Simulation summary

According to r²SCAN+D3(BJ), neutral interstitial cadmium (Cdᵢ) in ordered CdI₁.₅Cl₀.₅ (R3̄m) (24 atoms per supercell, pure elements as reference) has a formation energy of 1.60 eV.
According to PET-OMat-S (machine-learned potential), a neutral tungsten-on-selenium antisite defect (WSe) (site 2 of 4) in WSSe (P3m1) (36 atoms per supercell, pure elements as reference) (remark: doubtful: it includes the strain energy of another functional's geometry) has a formation energy of 5.01 eV.
According to r²SCAN, a neutral oxygen interstitial (Oᵢ) in Au₄Al₅Zn₃ (P4̄2m) (24 atoms per supercell, pure elements as reference) (remark: doubtful: it includes the strain energy of another functional's geometry) has a formation energy of -2.32 eV.
According to PET-OMat-S (machine-learned potential), a neutral tantalum-on-tungsten antisite defect (TaW) in TaWN₂ (Pmm2) (32 atoms per supercell, pure elements as reference) has a formation energy of -1.94 eV.